| Crystal | Symmetry | System | Theory | Remark | Result |
|---|---|---|---|---|---|
| substitutional In on the Si site with added H near the HfO$_2$/Si(001) interface | - | d = 3.0 Å into Si, interface 1: upper Si(001)/HfO$_2$ | HSE06 | one site in one model; its depth differs with its charge | total spin moment in charge state +1 1 Bohr magnetons; maximum on-site spin moment from Hirshfeld partitioning, on Si, charge state +1 0.13 Bohr magnetons |
| amorphous InGaO_x (In/Ga = 2/1) | - | O atom (bonded to 3 In and 1 Ga; to 3 In without the defect; 3.74 Å from the defect) at an O vacancy holding one H (charge +1; as H on metal; the missing O was bonded to 2 In and 2 Ga; nearest metals In at 1.9 Å, Ga at 2.0 Å, In at 2.1 Å, Ga at 2.9 Å and Ga at 3.6 Å) | HSE06 on r2SCAN geometries | such values missed their lab check; a learned potential made the glass; includes a lasting rearrangement of the glass | ¹⁷O C_Q 1.77 MHz |
| HZO | Pc | Pt$_{Hf}$ center, polar orthorhombic phase, Hf and Zr in alternate (001) planes, charge -1, spin 1/2, about C1 symmetry, nucleus: Pt with 5 O at 2.02 to 2.20 Å, part of the defect and with the most spin | PBEsol on HSE06 geometries | transition-metal guests' couplings missed their lab check; much of the isotropic part may be the PAW potential's error; the orbital term is left out, and may be large | isotropic hyperfine interaction a$_{iso}$ with platinum-195 1809 MHz |
| ScF3(100) at its fivefold site | - | ligand transfer F* + HBr → Br* + HF, which hands Br to a top Sc atom (originally bonded to 5 F), 1.62 nm² cell | r2SCAN+rVV10 | this method missed its lab check on barriers; a higher saddle may lie on the way; a lower path may exist; the saddle covers only a later part of the step; the saddle may be that of another motion | activation energy from the initial state 0.68 eV; energy of the transition state relative to the isolated reactants -0.33 eV |
| monoclinic IGZO | P2/m | Al$_{Zn}$-V$_{Zn}$ associate, ordered-cation model, N↑ − N↓ equivalent to 1 μB at q = +2 and 0 μB at q = +1 | r2SCAN | one charge is never the lowest (negative U); this method missed its lab check | double donor level (1+/2+) above E$_v$ 0.07 eV; double donor level (1+/2+) below E$_c$ 1.72 eV |
| gas-phase ligand-exchange reaction Mo(CH$_2$CHCH$_2$)$_4$ + BH$_3$ → MoH(CH$_2$CHCH$_2$)$_3$ + BH$_2$CH$_2$CHCH$_2$ | - | - | ωB97X-D3(BJ) | - | reaction entropy ΔS$_r$ (298 K, 1 bar) 82.2 J/(mol K); zero-point vibrational energy contribution to the heat of reaction -5.4 kJ/mol |
| freestanding corundum-type Ga$_2$O$_3$ (α phase, R$\bar{3}$c) nanosheet with (11$\bar{2}$0) faces and a thickness of 4 cation layers | - | hkl relative to a 5.0 Å × 5.0 Å × 13.4 Å cell, unpassivated | r2SCAN+rVV10 | not checked against measurements | effective coordination number (ECoN) of cation layer 1, counted from the surface (average of the two surfaces) 4.3; effective coordination number (ECoN) of cation layer 2, counted from the surface (average of the two surfaces) 5.3 |
| trivalent Si center back-bonded to two Si atoms and one O atom near the Si(001)/HfSiO$_4$ interface | - | 0.6 Å into the Si from interface 2, the lower (001) face of Si against HfSiO4, total charge 0, reaction: Si-H → H in one of that atom's back bonds | HSE06 + transition-state theory with a kT/h prefactor | one path at one site in one model; this method missed its lab check | order of magnitude, log10(k/s⁻¹), of the forward rate with zero-point vibrational energy correction at 125 °C -13.2; order of magnitude, log10(k/s⁻¹), of the forward rate with zero-point vibrational energy correction at 400 °C -2.3 |